bare (110) face of tungsten, reaction Zr(NMe2)4 → Zr(NMe2)3* + NMe2* (Zr(NMe2)4 = tetrakis(dimethylamido)zirconium) at a full inhibitor layer of aniline (bound by aniline → C6H6N* + ½ H2; 2.7 per nm²), 1.48 nm² cell by rev-vdW-DF2//r2SCAN+rVV10 (remark: not checked against measurements) → reaction energy (from the separated reactants to the adsorbed products) -0.16 eV
clean TiN(100), reaction Mo(cht)(CO)3 → Mo(cht)(CO)2* + CO* (and then CO leaves to the gas; Mo(cht)(CO)3 = tricarbonyl(cycloheptatriene)molybdenum) at a full inhibitor layer of ethanol (bound by EtOH → C2H5O* + ½ H2; 6.7 per nm²), less one molecule per cell,, 1.78 nm² cell by optB88-vdW//r2SCAN+rVV10 (remark: not checked against measurements) → reaction energy (from the separated reactants to the adsorbed products) 0.49 eV, reaction energy (from the separated reactants to the separated products) 1.21 eV
amorphous HfO2 film surface with an areal OH density of 6.7/nm², reaction HfCl4 → HfCl3* + Cl* at a full inhibitor layer of benzoic acid (bound by PhCOOH + OH* → C7H5O2* + H2O; 5.0 per nm²), 1.19 nm² cell by optB88-vdW//r2SCAN+rVV10 (remark: not checked against measurements; one patch of a glass that a learned potential made) → reaction energy (from the separated reactants to the adsorbed products) 2.17 eV
amorphous InGaZnO4 film surface with an areal OH density of 6.9/nm², reaction O-H* + MoF6 → O-MoF5* + HF (with that O pulled off the surface in the product's settled form), 1.16 nm² cell by optB88-vdW//r2SCAN+rVV10 (remark: not checked against measurements; one patch of a glass that a learned potential made; the slab has a lower form) → reaction energy (from the separated reactants to the separated products, with the surface annealed) -0.91 eV
bare Ru(0001), reaction Ru(EtCp)2 → C14H17Ru* + H* (by C-H scission; Ru(EtCp)2 = bis(ethylcyclopentadienyl)ruthenium) at a full inhibitor layer of acetone (bound by acetone → C3H5O* + ½ H2; 4.4 per nm²), 1.57 nm² cell by rev-vdW-DF2//r2SCAN+rVV10 (remark: not checked against measurements; the inhibitors move aside, over an unknown barrier) → reaction energy (from the separated reactants to the adsorbed products) 0.92 eV
bare (111) face of copper, reaction [C6H6N]* + Ir(MeCp)(chd) → MeCp* + [C6H6N]Ir(chd) (Ir(MeCp)(chd) = (1,3-cyclohexadiene)(methylcyclopentadienyl)iridium) at a full inhibitor layer of aniline (bound by aniline → C6H6N* + ½ H2; 5.4 per nm²), less one molecule per cell,, 1.48 nm² cell by optB88-vdW//r2SCAN+rVV10 (remark: not checked against measurements) → reaction energy (from the separated reactants to the adsorbed products) 0.75 eV, reaction energy (from the separated reactants to the separated products) 2.30 eV
disordered RuO2 layer on Ru(0001), with 3.8 OH per nm² (a model of ruthenium's native oxide), reaction [C4H9S]* + MoCl5 → Cl* + [C4H9S]MoCl4 at a full inhibitor layer of butanethiol (bound by BuSH + OH* → C4H9S* + H2O; 3.8 per nm²), less one molecule per cell,, 1.57 nm² cell by rev-vdW-DF2//r2SCAN+rVV10 (remark: not checked against measurements; its electronic state is in doubt; one patch of a glass that a learned potential made; the reference layer relaxed to a lower form) → reaction energy (from the separated reactants to the separated products) 0.30 eV
Si0.5Ge0.5(100)-(2×1), with one H on each dimer atom, reaction Ge-H* + B2H6 → Ge-B2H5* + H2, 1.22 nm² cell by r2SCAN+rVV10 (remark: not checked against measurements; one random arrangement of the alloy; other bonds change too) → reaction energy (from the separated reactants to the adsorbed products) -0.03 eV, reaction energy (from the separated reactants to the separated products) 0.01 eV, desorption energy of the gaseous product 0.03 eV
Si(100)-(2×1), with one H on each dimer atom, carrying the product of Mo(MeCp)(CO)2(NO) → Mo(MeCp)(CO)(NO)* + CO, reaction MoH(MeCp)(CO)(NO)* + H2 → MoH2(CO)(NO)* + MeCpH, 1.18 nm² cell by rev-vdW-DF2//r2SCAN+rVV10 (remark: not checked against measurements; other bonds change too) → reaction energy (from the separated reactants to the adsorbed products) 1.31 eV, desorption energy of the gaseous product 1.80 eV
hydroxylated hexagonal La2O3(0001), with 10.0 OH per nm², reaction [C4H9S]* + MoCl5 → Cl* + [C4H9S]MoCl4 at a full inhibitor layer of butanethiol (bound by BuSH + OH* → C4H9S* + H2O; 5.8 per nm²), 1.20 nm² cell by HSE06-D3(BJ)//r2SCAN+rVV10 (remark: not checked against measurements; its electronic state is in doubt; other bonds change too; the slab has a lower form; the surface has many forms, and lower ones may exist) → reaction energy (from the separated reactants to the adsorbed products) -1.57 eV
bare CoSi2(111) with the surface stacking sequence Si/Co/Si, reaction MoCl5 → MoCl4* + Cl* at a full inhibitor layer of aniline (bound by aniline → C6H6N* + H*; 3.6 per nm²), 1.10 nm² cell by optB88-vdW//r2SCAN+rVV10 (remark: not checked against measurements) → reaction energy (from the separated reactants to the adsorbed products) -1.66 eV
a-Si3N4 with an areal density of 4.3 per nm² for NH2 and 4.3 per nm² for NH, reaction [C9H21NO3Si]H* + Hf(NMe2)4 → [C9H21NO3Si]Hf(NMe2)3* + HNMe2 (Hf(NMe2)4 = tetrakis(dimethylamido)hafnium) at a full inhibitor layer of (3-aminopropyl)triethoxysilane (bound by APTES → SiC9H22NO3* + H*; 1.7 per nm²), 1.16 nm² cell by HSE06-D3(BJ)//r2SCAN+rVV10 (remark: not checked against measurements; its edge-sharing tetrahedra may be unusually reactive; one patch of a glass that a learned potential made; the reference layer relaxed to a lower form; the slab has a lower form) → reaction energy (from the separated reactants to the adsorbed products) -0.49 eV
amorphous Al2O3 with 7.2 OH per nm², carrying the product of O-H* + RuCpEt(CO)2 → O-RuEt(CO)2* + CpH, reaction RuEt(CO)2* + H2 → RuH(CO)2* + C2H6, 1.11 nm² cell by r2SCAN+rVV10 (remark: not checked against measurements; one patch of a glass that a learned potential made; the precursor's own reaction is doubtful; the slab has a lower form) → reaction energy (from the separated reactants to the adsorbed products) -0.61 eV, reaction energy (from the separated reactants to the separated products) -0.52 eV, desorption energy of the gaseous product 0.10 eV
OH-terminated wz-CoO(0001), 5.7 bridge-bonded OH per nm², a model for cobalt's native oxide, reaction C4H12NOSi* + H* → C4H13NOSi at a full inhibitor layer of bis(dimethylamino)dimethylsilane (bound by SiMe2(NMe2)2 + H* → SiC4H12N* + C2H7N; 2.8 per nm²), 1.40 nm² cell by r2SCAN+rVV10 (remark: this method missed its lab check on layers' densities and losses) → reaction energy (to the adsorbed products) 1.58 eV, reaction energy (to the separated products) 2.71 eV, desorption energy of the gaseous product 1.14 eV
bare (110) face of molybdenum, reaction Mo(CO)6 → Mo(CO)6* (between the inhibitors) at a full inhibitor layer of iodoethane (bound by EtI → C2H5* + I*; 2.6 per nm²), 1.54 nm² cell by rev-vdW-DF2//r2SCAN+rVV10 (remark: not checked against measurements; the inhibitors move aside, over an unknown barrier) → reaction energy (from the separated reactants to the adsorbed products) -2.32 eV
amorphous TiO2 with 4.1 OH per nm², reaction Ru(acac)2(CO)2 → Ru(acac)2(CO)* + CO (Ru(acac)2(CO)2 = bis(acetylacetonato)dicarbonylruthenium), 1.46 nm² cell by rev-vdW-DF2//r2SCAN+rVV10 (remark: not checked against measurements; one patch of a glass that a learned potential made) → reaction energy (from the separated reactants to the adsorbed products) -0.08 eV, reaction energy (from the separated reactants to the separated products) 0.05 eV, desorption energy of the gaseous product 0.14 eV
4H-SiC(0001):H (one Si–H bond per topmost Si), reaction Si-H* + Ru(PhEt)(Et-chd) → Si-Ru(PhEt)(Et-chd·H)* (Ru(PhEt)(Et-chd) = (1-ethyl-1,4-cyclohexadiene)(ethylbenzene)ruthenium), 0.98 nm² cell by HSE06-D3(BJ)//r2SCAN+rVV10 (remark: not checked against measurements; on the hexagonally stacked one of this polytype's two terraces) → reaction energy (from the separated reactants to the adsorbed products, with the surface annealed) 0.18 eV
adsorbate-free (010) face of NiSi (Miller indices referred to the Pnma cell with b shortest), reaction Hf(NMe2)4 → Hf(NMe2)3* + NMe2* (Hf(NMe2)4 = tetrakis(dimethylamido)hafnium) at a full inhibitor layer of aniline (bound by aniline → C6H6N* + H*; 2.7 per nm²), less one molecule per cell,, 1.13 nm² cell by r2SCAN+rVV10 (remark: not checked against measurements; the slab has a lower form) → reaction energy (from the separated reactants to the adsorbed products) -1.40 eV
bare (111) face of rhodium, reaction MoO2Cl2 → MoO2Cl* + Cl* at a full inhibitor layer of butanethiol (bound by BuSH → C4H9S* + ½ H2; 7.0 per nm²), 0.99 nm² cell by r2SCAN+rVV10 (remark: not checked against measurements; a product has no bond to the surface, and might desorb; includes a rearrangement of the surface; r2SCAN+rVV10's magnetism here may be an artefact; the inhibitors move aside, over an unknown barrier) → reaction energy (from the separated reactants to the adsorbed products) 0.12 eV
amorphous SiO2 film surface with an areal OH density of 4.1/nm², reaction AlH3(NMe3) → AlH3* + NMe3 (AlH3(NMe3) = trihydrido(trimethylamine)aluminium) at a full inhibitor layer of (dimethylamino)trimethylsilane (bound by SiMe3(NMe2) + H* → SiC3H9* + C2H7N; 2.8 per nm²), 1.45 nm² cell by r2SCAN+rVV10 (remark: not checked against measurements; one patch of a glass that a learned potential made; the slab has a lower form) → reaction energy (from the separated reactants to the separated products) 0.68 eV
bare Co(0001), reaction C4H7O* + H2O → butanal + OH* at a full inhibitor layer of butanal (bound by butanal → C4H7O* + ½ H2; 6.1 per nm²), 1.47 nm² cell by r2SCAN+rVV10 (remark: this method missed its lab check on layers' densities and losses; other bonds change too) → reaction energy (from the separated reactants to the separated products) 0.33 eV, desorption energy of the gaseous product 0.24 eV
GaN(0001) with 75% of the surface Ga atoms bearing OH and 25% bearing H2O, reaction MoCl5 → MoCl5* (in which the surface's O-H bond parts), 1.05 nm² cell by rev-vdW-DF2//r2SCAN+rVV10 (remark: not checked against measurements; the polar slab has an unscreened field; the slab has a lower form) → reaction energy (from the separated reactants to the adsorbed products) -1.18 eV
AlN(0001), with NH2 on three in four of the top Al atoms and NH3 on the rest, carrying the product of N-H* + Ru(EtCp)(NC4H4) → N-Ru(EtCp)* + pyrrole, reaction Ru(EtCp)* + H2 → RuH* + EtCpH, 1.00 nm² cell by r2SCAN+rVV10 (remark: not checked against measurements; the polar slab has an unscreened field; the precursor's own reaction is doubtful) → reaction energy (from the separated reactants to the adsorbed products) 0.98 eV, reaction energy (from the separated reactants to the separated products) 3.27 eV, desorption energy of the gaseous product 2.30 eV
OH-terminated a-WO3 (4.1 OH/nm²) as a model for tungsten native oxide, reaction O-H* + MoCl5 → O-MoCl4* + HCl at a full inhibitor layer of acetic acid (bound by AcOH + OH* → C2H3O2* + H2O; 3.4 per nm²), less one molecule per cell,, 1.46 nm² cell by optB88-vdW//r2SCAN+rVV10 (remark: not checked against measurements; a product has no bond to the surface, and might desorb; may be too low, as electrons probably enter the slab's coarsely sampled conduction band; one patch of a glass that a learned potential made) → reaction energy (from the separated reactants to the separated products) 0.17 eV